DFT results

[HSE06 hybrid DFT] InAlPd4La (space group I-4m2, No. 119) (remark: doubtful: it includes the strain energy of another functional's geometry): LaPd4In2–LaPd4Al2 mixing energy (I4/mmm endmembers as reference) = 13.7 meV atom⁻¹